Calculated properties

Compound	Space group	Case	Theory	Result
PbCl2F	I4/mmm	-	r2SCAN	ΔEf -1.38 eV/atom
Y3RhAgPdGa3	P-6	+1.5% uniaxial strain along [11-20]	CHGNet 0.3.0 (machine-learned potential)	V/N 20.5 Å³ per atom
TiW2	P6_3/mmc	-	r2SCAN	electronic density of states near the Fermi level (within about 0.4 eV) 0.531 states/eV per atom
Ti3Ga	I4/mmm	+3% biaxial strain in the (001) plane, other dimensions held	r2SCAN	average nearest-neighbor distance ⟨dNN⟩ 2.840 Å; minimum first-shell coordination distance d_min of Ti 2.840 Å; largest Ti–ligand distance in the first coordination shell 2.933 Å